First-principles data

SnZrSr2O6 in I4/m, no. 87 by PET-MAD-S 1.6 (machine-learned potential) -> atomic volume 13.6 A^3/atom